## hafnium sulfide Hf₂S (P6₃/mmc, #194)
HSE12s+SOC results
remark: doubtful
DOS within ~0.2 eV of EF: 0.370 states/eV per atom

## indium gallium selenide InGa₂Se₄ (P4̄2m, #111), -1.2% (100) biaxial strain
DFT-LDA results
DOS within ~0.2 eV of EF: 0.318 states/eV per atom

## HfZrCoSi2 (I-4m2)
PBEsol+SOC results
DOS within ~0.2 eV of EF: 0.816 states/eV per atom
maximum spin magnetic moment on a single atom: 0.747 Bohr magnetons
largest single-atom μ_orb (magnitude): 0.035 Bohr magnetons

## Fe5Pt2PdNi2 (P4/mmm)
r2SCAN meta-GGA results
DOS within ~0.2 eV of EF: 0.614 states/eV per atom
spin polarisation in the vicinity of the Fermi level: -54.66 %
maximum spin magnetic moment on a single atom: 3.118 Bohr magnetons

## tantalum molybdenum silicide TaMoSi (P6̄2m, #189)
DFT-LDA results
DOS within ~0.2 eV of EF: 0.368 states/eV per atom

## Ti3Nb3Ge2Si (P-62m)
r2SCAN meta-GGA results
DOS within ~0.2 eV of EF: 0.726 states/eV per atom

## Mg4PtCu3 (P4/mmm)
DFT-LDA results
DOS within ~0.2 eV of EF: 0.306 states/eV per atom

## AgSn2InTe4 (P2/m), -1.5% biaxial strain in the (100) plane
HSE06 hybrid DFT results
DOS within ~0.2 eV of EF: 0.344 states/eV per atom

## Nb3Zr2W3 (Immm)
HISS results
DOS within ~0.2 eV of EF: 0.685 states/eV per atom

## intermetallic PdCuSn₄ (P4/mmm, #123), in the unit cell of PdAgSn₄
r2SCAN+SOC results
DOS within ~0.2 eV of EF: 0.357 states/eV per atom

## intermetallic HfPd₂Cu (P4/mmm, #123)
HSE06 hybrid DFT results
DOS within ~0.2 eV of EF: 0.526 states/eV per atom
mean Fermi speed: 4.671 10⁵ m/s

## cobalt iron nickel sulfide Co₂FeNiS₆ (R3, #146)
DFT-LDA results
DOS within ~0.2 eV of EF: 0.458 states/eV per atom